| compound | space group | system | method | result |
|---|---|---|---|---|
| Sc2Pt6B | Fm-3m | - | GGA-PBEsol | density of states within about 0.2 eV of the Fermi energy 0.720 states/eV per atom |
| B4V | Immm | in the unit cell of NbB4 | SCAN | density of states within about 0.2 eV of the Fermi energy 0.373 states/eV per atom |
| Mn3N | P6322 | +1.6% biaxial strain in the (10-10) plane | HLE17 | density of states within about 0.2 eV of the Fermi energy 0.795 states/eV per atom; electron spin polarization in an energy window around E_F -42.90 %; largest atomic spin magnetic moment 3.508 μB |
| HgSnS | Cmcm | - | rev-vdW-DF2 | density of states within about 0.2 eV of the Fermi energy 0.084 states/eV per atom |
| AsSc4SeTe2 | I4/mmm | - | SOGGA | density of states within about 0.2 eV of the Fermi energy 0.477 states/eV per atom |
| Ga2STe | P4/mmm | - | rSCAN | density of states within about 0.2 eV of the Fermi energy 0.328 states/eV per atom; average Fermi velocity 9.286 10⁵ m/s |
| Cu6ZnGa | P-6m2 | - | SCAN | density of states within about 0.2 eV of the Fermi energy 0.305 states/eV per atom |
| Ge4SSeTe2 | Fmm2 | - | LDA | density of states within about 0.2 eV of the Fermi energy 0.017 states/eV per atom |